Q: What does B3LYP-D4/C-PCM give for the second transition state in the aqueous cleavage of the Al-Sb bond of AlCl2(H2O)-SbH2 (a cluster model of AlSb) by HBr (3 further explicit waters, etchant at 1 mol/L, its parts already together, direct path with no adduct; at this point: Al-Br forms and Al-Sb breaks)?
A: The Al–Sb(leaving group) distance is 2.814 Å, the magnitude of the imaginary vibrational frequency is 37 cm⁻¹, the r(Al–Br, forming) is 3.570 Å and the ∠(forming bond, bond to LG) is 67 degrees.